DFT results

## Y₀.₉La₀.₁NbO₄ (C2/c), random-alloy phase
HSE06 hybrid DFT results
theoretical band-gap energy (incl. SOC): 5.25 eV
theoretical smallest direct gap: 5.38 eV
theoretical band gap bowing parameter: 0.09 eV